Calculated properties

Calculations on Hf$_2$VC$_2$ (No. 166) with PBEsol yield a cell volume per atom of 12.9 A^3/atom.

Calculations on Cs3Ga3Sb2AsH3 (R3) with LAK yield a cell volume per atom of 28.6 A^3/atom.

With vdW-DF-cx, we obtain for LaSrS2F (P4/nmm) a cell volume per atom of 23.6 A^3/atom.

With LDA, we obtain for Ba$_2$ZnSeO$_6$ (No. 225) a cell volume per atom of 12.1 A^3/atom.

Calculations on Ga2NP (R3m) (-1.5% biaxial strain in the (0001) plane) with PBEsol yield a cell volume per atom of 15.1 A^3/atom.

With PBEsol, we obtain for Ta2SiC (Immm) a cell volume per atom of 14.3 A^3/atom.

Calculations on In$_2$AlP$_2$As (No. 156) with TM yield a cell volume per atom of 24.4 A^3/atom.

Calculations on MnAg$_2$AuS$_4$ (No. 121) with HSE06 yield a cell volume per atom of 22.2 A^3/atom.

With r2SCAN, we obtain for Sc6LiCd2Ga3 (Immm) a cell volume per atom of 19.8 A^3/atom.

Calculations on B3P2Sb (P-4m2) with LDA yield a cell volume per atom of 13.2 A^3/atom.

With r2SCAN, we obtain for beta-Nb2C (P-31m) a cell volume per atom of 14.0 A^3/atom.

Calculations on LaSn$_2$ (No. 227) with HSE06 yield a cell volume per atom of 28.6 A^3/atom.

Calculations on V$_{10}$NiPt (No. 2) with HSE06 yield a cell volume per atom of 12.9 A^3/atom.

With HISS, we obtain for CoMgSb (No. 216) a cell volume per atom of 17.5 A^3/atom.

With PET-OMat-S (machine-learned potential), we obtain for Ti4MoCo3 (P4/mmm) a cell volume per atom of 13.9 A^3/atom.

With r2SCAN, we obtain for Ca3Sn2PbTe6 (C2/m) (+1% biaxial strain in the (001) plane) a cell volume per atom of 33.4 A^3/atom.